Simulation summary

According to PBEsol, rock-salt MgO co-substituted with 1 Al at Mg sites and 1 N at O sites in 16 formula units (lowest-energy config. found, stress = 0, SG I4mm, pseudocubic a ≤ b ≤ c) (remark: the same calculation in PBEsol on the r2SCAN+rVV10 structure missed its lab check) has an electronic contribution to the permittivity along a of 3.32, a high-frequency relative permittivity ε_∞ in the b direction of 3.31 and a high-frequency dielectric constant along c of 3.31. At the LDA level, perovskite-type KNbO₃ (coherent (110) layer, biaxial misfit strain u_m = -2%, Amm2 phase, pseudo-cubic axes ordered a ≤ b) (remark: the same calculation in PBEsol on the r2SCAN+rVV10 structure missed its lab check) shows an electronic contribution to the permittivity along a of 5.60, a high-frequency relative permittivity ε_∞ in the b direction of 5.60 and a high-frequency dielectric constant along c of 6.04.